Calculated properties

* Li<sub>4</sub>SeO<sub>5</sub> [C2/c], at T = 300 K: r²SCAN ω at 50% κ<sub>ph</sub> accumulation 76 1/cm, ω at 90% κ<sub>ph</sub> accumulation 145 1/cm
* CsMn<sub>4</sub>Cl<sub>9</sub> [I4<sub>1</sub>/a], at T = 300 K: r2SCAN+U+rVV10 ω at 50% κ<sub>ph</sub> accumulation 27 1/cm, ω at 90% κ<sub>ph</sub> accumulation 73 1/cm
* Rb2CuCl4 [Cmce], at 300 K: r2SCAN+rVV10 ω at 50% κ<sub>ph</sub> accumulation 29 1/cm, ω at 90% κ<sub>ph</sub> accumulation 80 1/cm
* Mg<sub>2</sub>(BO<sub>3</sub>)F [Pnma], at T = 300 K: r²SCAN ω at 50% κ<sub>ph</sub> accumulation 110 1/cm, ω at 90% κ<sub>ph</sub> accumulation 264 1/cm
* DySCl [P2<sub>1</sub>/c], at T = 600 K: r²SCAN ω at 50% κ<sub>ph</sub> accumulation 48 1/cm, ω at 90% κ<sub>ph</sub> accumulation 221 1/cm
* Na<sub>2</sub>PdS<sub>2</sub> [Cmc2<sub>1</sub>], at T = 300 K: r²SCAN ω at 50% κ<sub>ph</sub> accumulation 67 1/cm, ω at 90% κ<sub>ph</sub> accumulation 133 1/cm
* CdAs2O6 [P-31m], at 600 K: r²SCAN ω at 50% κ<sub>ph</sub> accumulation 100 1/cm, ω at 90% κ<sub>ph</sub> accumulation 393 1/cm
* GeS [P63mc], at 300 K: r2SCAN+rVV10 ω at 50% κ<sub>ph</sub> accumulation 62 1/cm, ω at 90% κ<sub>ph</sub> accumulation 112 1/cm
* ZnSnSb<sub>2</sub> [I-42d], at T = 300 K: r2SCAN+rVV10 ω at 50% κ<sub>ph</sub> accumulation 34 1/cm, ω at 90% κ<sub>ph</sub> accumulation 74 1/cm
* Sr<sub>2</sub>CaAs<sub>2</sub> [Ibam], at T = 300 K: r2SCAN+rVV10 ω at 50% κ<sub>ph</sub> accumulation 63 1/cm, ω at 90% κ<sub>ph</sub> accumulation 195 1/cm
* α-PbO2-type TiO<sub>2</sub>, at T = 300 K: r²SCAN ω at 50% κ<sub>ph</sub> accumulation 105 1/cm, ω at 90% κ<sub>ph</sub> accumulation 317 1/cm
* Ba<sub>2</sub>Fe<sub>2</sub>O<sub>5</sub> [Imma], at T = 300 K: r2SCAN+U ω at 50% κ<sub>ph</sub> accumulation 54 1/cm, ω at 90% κ<sub>ph</sub> accumulation 343 1/cm
* hexagonal Ga<sub>2</sub>S<sub>3</sub> [P6<sub>1</sub>], at T = 600 K: r²SCAN ω at 50% κ<sub>ph</sub> accumulation 38 1/cm, ω at 90% κ<sub>ph</sub> accumulation 70 1/cm
* Cr<sub>2</sub>N [P-31m], at T = 300 K: r²SCAN ω at 50% κ<sub>ph</sub> accumulation 125 1/cm, ω at 90% κ<sub>ph</sub> accumulation 211 1/cm
* Mg<sub>6</sub>SiO<sub>8</sub> [Fm-3m], at T = 300 K: r²SCAN ω at 50% κ<sub>ph</sub> accumulation 132 1/cm, ω at 90% κ<sub>ph</sub> accumulation 332 1/cm
* LiSr<sub>3</sub>RuO<sub>6</sub> [R-3c], at T = 300 K: r²SCAN ω at 50% κ<sub>ph</sub> accumulation 57 1/cm, ω at 90% κ<sub>ph</sub> accumulation 167 1/cm
* Nb<sub>4</sub>AlC<sub>3</sub> MAX phase, at T = 600 K: r²SCAN ω at 50% κ<sub>ph</sub> accumulation 175 1/cm, ω at 90% κ<sub>ph</sub> accumulation 232 1/cm
* YInSe<sub>3</sub> [P3m1], at T = 600 K: r2SCAN+rVV10 ω at 50% κ<sub>ph</sub> accumulation 44 1/cm, ω at 90% κ<sub>ph</sub> accumulation 77 1/cm
* BaDy<sub>2</sub>CuO<sub>5</sub> [Pnma], at T = 300 K: r²SCAN ω at 50% κ<sub>ph</sub> accumulation 50 1/cm, ω at 90% κ<sub>ph</sub> accumulation 142 1/cm
* MnCr<sub>2</sub>Se<sub>4</sub> [C2/m], at T = 600 K: r²SCAN ω at 50% κ<sub>ph</sub> accumulation 62 1/cm, ω at 90% κ<sub>ph</sub> accumulation 129 1/cm
* GaNbO4 [P2/c], at 600 K: r²SCAN ω at 50% κ<sub>ph</sub> accumulation 89 1/cm, ω at 90% κ<sub>ph</sub> accumulation 328 1/cm
* AgGa<sub>5</sub>Se<sub>8</sub> [P-42m], at T = 600 K: r2SCAN+rVV10 ω at 50% κ<sub>ph</sub> accumulation 35 1/cm, ω at 90% κ<sub>ph</sub> accumulation 89 1/cm
* double perovskite Ba2MnWO6, T = 300 K: r2SCAN+U ω at 50% κ<sub>ph</sub> accumulation 77 1/cm, ω at 90% κ<sub>ph</sub> accumulation 318 1/cm
* ZnCoSnO4 [Imma], at 300 K: r2SCAN+U ω at 50% κ<sub>ph</sub> accumulation 61 1/cm, ω at 90% κ<sub>ph</sub> accumulation 130 1/cm
* antifluorite Rb<sub>2</sub>Se [Fm-3m], at T = 300 K: r2SCAN+rVV10 ω at 50% κ<sub>ph</sub> accumulation 32 1/cm, ω at 90% κ<sub>ph</sub> accumulation 75 1/cm
* Al<sub>2</sub>Se<sub>3</sub> [Cc], at T = 600 K: r²SCAN ω at 50% κ<sub>ph</sub> accumulation 36 1/cm, ω at 90% κ<sub>ph</sub> accumulation 109 1/cm
* HfAl<sub>4</sub>C<sub>4</sub> [P-3m1], at T = 600 K: r²SCAN ω at 50% κ<sub>ph</sub> accumulation 162 1/cm, ω at 90% κ<sub>ph</sub> accumulation 413 1/cm
* WMo<sub>3</sub>Te<sub>4</sub>S<sub>4</sub> [P-6m2], at T = 300 K: r2SCAN+rVV10 ω at 50% κ<sub>ph</sub> accumulation 82 1/cm, ω at 90% κ<sub>ph</sub> accumulation 133 1/cm
* Co<sub>3</sub>NiSi<sub>8</sub> [Pm-3m], at T = 600 K: r²SCAN ω at 50% κ<sub>ph</sub> accumulation 135 1/cm, ω at 90% κ<sub>ph</sub> accumulation 296 1/cm
* CdGeO<sub>3</sub> perovskite, at T = 300 K: r²SCAN ω at 50% κ<sub>ph</sub> accumulation 67 1/cm, ω at 90% κ<sub>ph</sub> accumulation 251 1/cm
* Mn<sub>3</sub>PtS<sub>8</sub> [R-3m], at T = 300 K: r2SCAN+rVV10 ω at 50% κ<sub>ph</sub> accumulation 61 1/cm, ω at 90% κ<sub>ph</sub> accumulation 116 1/cm
* Mg<sub>4</sub>MnTe<sub>4</sub>S [I-4], at T = 300 K: r2SCAN+rVV10 ω at 50% κ<sub>ph</sub> accumulation 28 1/cm, ω at 90% κ<sub>ph</sub> accumulation 50 1/cm